First-principles data

| Formula | Symmetry | Method | Result |
|---|---|---|---|
| FrCr5S8 | C2/m | DFT-r2SCAN | effective mass of electrons at an angle of 24° to [101] 0.51 m_e; electron effective mass along the b axis 5.3 m_e; effective mass of electrons at an angle of 15° to [10−1] 44 m_e |
| C6H4Br2O2S | Cc | r²SCAN+rVV10 | electron effective mass at 5° from the c axis 0.91 m_e; electron effective mass along the b axis 1.9 m_e; effective electron mass at 5° to the a* axis 4.3 m_e |